Calculated properties

compound; case; theory; remark; average cant angle of the tails, measured from the surface normal [°]
unmodified RuAl (110) surface; ordered monolayer of the phosphonic acid C10H6F17O3P (R-PO(OH)2 → RPO3H* + ½ H2, R = 1H,1H,2H,2H-perfluorodecyl), 2.28 molecules per nm², 2 per cell; rev-vdW-DF2; "this kind of calculation missed its lab check; r2SCAN+rVV10's magnetism here may be an artefact; such tilts were far too large"; 55
clean Nb(110) single-crystal surface; ordered monolayer of the thiol C4H10S (R-SH → RS* + ½ H2, R = butyl), 3.72 molecules per nm², 2 per cell; rev-vdW-DF2; "this kind of calculation missed its lab check; such tilts were far too large"; 48.5